{"compound": "tetragonal GeS2", "space_group": "I-42d, tetragonal", "system": "Au-on-Ge substitution, 1 in 10", "method": "GGA-PBEsol", "total spin magnetic moment of the cell [Bohr magnetons]": 1, "maximum spin magnetic moment on a single atom [Bohr magnetons]": 0.096}
{"compound": "(100)-oriented tetragonal BaIn2Te4 surface", "space_group": "I422, tetragonal", "system": "8.5 Å film", "method": "HSE", "theoretical electronic band gap [eV]": 2.29}